Simulation summary

- N1 Nb1 (R-3m): DFT-r2SCAN net magnetic moment 0.00 μB/atom
- Bi1 La4 Pb1 (I4mm): DFT-r2SCAN volume 34.9 Å³/atom
- B3 Cr2 O8 (I212121): r2SCAN+U formation energy -2.28 eV/atom
- LiCo2TeO6 (R3): r2SCAN+U volume 10.1 Å³/atom
- HBO2 (Cmc21): r2SCAN+rVV10 calculated excess of a free layer's least direct gap over its band gap 0.00 eV, depth of a free layer's highest filled level below the vacuum's 7.99 eV, step in the vacuum level across a free layer 0.00 eV, calculated excess of a free layer's band gap over the crystal's -1.53 eV, net moment of a free layer 0 μB per nm²
- As2 Eu1 In1 Rh5 (P4/mmm): DFT-PBE largest atomic moment 6.65 μB, magnetisation 0.00 T, size of the spin polarisation at Fermi level 0.0 %, lead of parallel spins over the best other order -2 meV per magnetic atom
- Fe3CoAs2 (P4mm): DFT-r2SCAN density 7.56 g/cm³, energy above competing phases 128 meV/atom, cohesive energy 4.11 eV/atom, states at Fermi level 0.81 per eV per atom
- Li2 Ni1 O4 Tc1 (P2/c): r2SCAN+U volume 9.2 Å³/atom